First-principles data

Calculations on orthorhombic Lu₃TaO₇ [C222₁] with PBE0 yield a theoretical electronic band gap of 5.88 eV.

With r2SCAN, we obtain for monoclinic Na₃Sr₂TaO₆ [C2/m] a formation energy per atom of -2.65 eV per atom.

Calculations on the (210) surface of MnFeGa [Pnma] with r2SCAN (remark: on (210), next to Fe and Mn) yield a r2SCAN final-state (FS) energy of H₂O split into neighbouring adsorbates of -1.39 eV.

Calculations on cubic Sc₁₆Cu₃₂AuGa₁₅ [Im3̄m] (non-spin-polarized) with r2SCAN yield a formation energy per atom of -0.40 eV per atom.

With r2SCAN, we obtain for the (103) surface of orthorhombic Ni₈ZnSi₂ [Immm] (non-spin-polarized) a work function of 4.83 eV.

With r2SCAN, we obtain for rhombohedral Y₄Mg₃In [R3̄m] a magnetization M of 0.00 μ_B/atom.

With r2SCAN+U, we obtain for MgMn5O8 [I-4m2] a calculated density of 4.55 g/cc and a formation energy with respect to competing phases of 2 meV per atom.

Calculations on rhombohedral La₃Ir₂ [R3̄] with r2SCAN yield a calculated density of 9.97 g/cc, a formation energy with respect to competing phases of 10 meV per atom, an energy of cohesion of 5.94 eV per atom and a N(E_F) of 0.80 per eV per atom.